Computed values

HSE06 run on BaMg2(PO4)2 in R-3 finished: calculated minimum direct energy gap = 7.48 eV, calculated Eg (with SOC) = 7.46 eV
r2SCAN run on tetragonal K2RaIrO4 in I-4m2 finished: calculated minimum direct energy gap = 1.03 eV, calculated Eg (with SOC) = 0.86 eV
HSE06 run on Rb4Ge3B6O17 in Cc finished: calculated minimum direct energy gap = 5.93 eV, calculated Eg (with SOC) = 5.93 eV
GW (G0W0@r2SCAN) run on CaAl12Si4O27 in P-3 finished: calculated minimum direct energy gap = 9.25 eV, spectral weight of the quasiparticle peak at the VBM = 0.82, quasiparticle weight at the conduction band minimum = 0.86